DFT results

ordered Rb0.8Na0.2H (R-3m) by optB88-vdW -> theoretical electronic band gap 2.95 eV
VCa2O3 (Immm) by HISS -> theoretical electronic band gap 4.58 eV
thortveitite-type In2Si2O7 by HSE03 -> theoretical electronic band gap 4.43 eV
Cd3Be2STe4 (Imm2), under an applied pressure of 4 GPa by HSEsol -> theoretical electronic band gap 1.84 eV
InY2Mg (Fm-3m) by DFT-HSE06 -> theoretical electronic band gap 0.00 eV
RhNb (P4/mmm), (100) plane strained biaxially by +1.6%, remaining dimensions unchanged by DFT-HSE06 -> theoretical electronic band gap 0.00 eV [expt.: unstrained RhNb (L1_0, P4/mmm): band gap = 0 eV (a metal, no gap)]
BaSiO3 (R-3m), -1.2% biaxial strain in the (11-20) plane by HSE12+SOC -> theoretical electronic band gap 6.04 eV
NdHI2 (P63/mmc), +2.25% [11-20]/[0001] shear strain by HSE06+D3(BJ) (remark: doubtful: the run may have ended in a false, metastable or unconverged electronic or spin state) -> theoretical electronic band gap 2.78 eV